Calculated properties

At the r2SCAN level, HfIr2Zn [Fm-3m] shows a net spin moment of 0.0 μB per atom.
According to r2SCAN, B1 Be1 W2 [Amm2, No. 38] has a net spin moment of 0.0 μB per atom.
According to r2SCAN, Mg6 Pd1 [Cmcm, No. 63] has a net spin moment of 0.0 μB per atom.
At the r2SCAN+rVV10 level, SrMg2Sb2 [P-3m1] shows a net spin moment of 0.0 μB per atom.
At the r2SCAN level, Cu1 Mg4 Pd1 [I422, No. 97] shows a net spin moment of 0.0 μB per atom.
According to HSE06, eitelite Na2Mg(CO3)2 has a net spin moment of 0.0 μB per atom.
At the r2SCAN level, Ni1 P2 Ti1 [P63/mmc, No. 194] shows a net spin moment of 0.0 μB per atom.
According to HSE06, gadolinium oxynitrate [Aem2, No. 39] has a net spin moment of 0.0 μB per atom.
According to r2SCAN, ErIrGe2 [Immm] (remark: 4f moments left out) has a net spin moment of 0.0 μB per atom.
According to r2SCAN, Cu1 Mg1 S3 [C2/c, No. 15] has a net spin moment of 0.0 μB per atom.
At the r2SCAN+rVV10 level, DyICl2 [Cmcm] (remark: 4f moments left out) shows a net spin moment of 0.0 μB per atom.
According to HSE06, Bi1 Br5 Ca4 [C2/m, No. 12] has a net spin moment of 0.0 μB per atom.
At the HSE06 level, Ba5 O6 Sr1 [C2/m, No. 12] shows a net spin moment of 0.0 μB per atom.
According to r2SCAN, Bi2 Hf4 Ni1 [I4/mcm, No. 140] has a net spin moment of 0.0 μB per atom.
At the r2SCAN level, ScFe4Al8 [I4/mmm] shows a net spin moment of 0.5 μB per atom.
According to revTPSS, Ba3In [P63/m] has a net spin moment of 0.0 μB per atom.
At the r2SCAN level, MnCoSn4 [I4/m] shows a net spin moment of 0.2 μB per atom.
According to r2SCAN+U, AlMoO3 [P21/m] has a net spin moment of 0.0 μB per atom.
According to r2SCAN, Bi1 Pd1 S1 [P213, No. 198] has a net spin moment of 0.0 μB per atom.
At the r2SCAN+rVV10 level, As2 Sn2 Te5 [Cm, No. 8] shows a net spin moment of 0.0 μB per atom.
At the r2SCAN level, Ca2RhO3 [Immm] (remark: the magnetic order is undecided) shows a net spin moment of 0.2 μB per atom.
At the HSEsol level, BaZnO2 [P3121] shows a net spin moment of 0.0 μB per atom.
At the r2SCAN+rVV10 level, palladium phosphide sulfide [Pbcn, No. 60] shows a net spin moment of 0.0 μB per atom.
At the r2SCAN level, Sr3Al2As4 [C2/c] shows a net spin moment of 0.0 μB per atom.
According to r2SCAN, Co2 Fe1 Sc1 [R-3m, No. 166] has a net spin moment of 1.2 μB per atom.
At the r2SCAN level, ThCr2Si2-type BaPd2As2 [I4/mmm] shows a net spin moment of 0.0 μB per atom.
According to r2SCAN, Ca1 La1 Si4 [I-4m2, No. 119] has a net spin moment of 0.0 μB per atom.
At the PBE0 level, Ca1 Na2 O12 P4 [P4/nbm, No. 125] shows a net spin moment of 0.0 μB per atom.
According to r2SCAN+rVV10, In3 Se3 Te1 [R-3, No. 148] has a net spin moment of 0.0 μB per atom.
At the r2SCAN level, Al6 Ti7 [I4/mmm, No. 139] shows a net spin moment of 0.0 μB per atom.
At the r2SCAN level, Cu3 Mg2 Zn1 [R-3m, No. 166] shows a net spin moment of 0.0 μB per atom.
According to PBEsol, B2 Co1 Ta1 [Pnma, No. 62] has a net spin moment of 0.0 μB per atom.